Calculated properties

RPBE on rescaled r2SCAN geometries predicts that an oxygen interstitial in zirconium disilicide (Cmcm, no. 63) (H2O/H2 atmosphere at 1 bar per gas, in the absence of compound formation) (remark: not checked against measurements) has a log₁₀ c_eq (dissolved O atoms per host atom, T = 100 °C) of -20.0, a log₁₀ c_eq (dissolved O atoms per host atom, T = 400 °C) of -12.1 and a log₁₀ c_eq (dissolved O atoms per host atom, T = 800 °C) of -8.3.

PBEsol on rescaled r2SCAN geometries gives an oxygen interstitial in zirconium nitride (Fm-3m, no. 225) (in equilibrium with O2 at 1 bar, compound phases excluded) (remark: not checked against measurements) a log₁₀ c_eq (dissolved O atoms per host atom, T = 400 °C) of -2.6 and a log₁₀ c_eq (dissolved O atoms per host atom, T = 800 °C) of -3.5.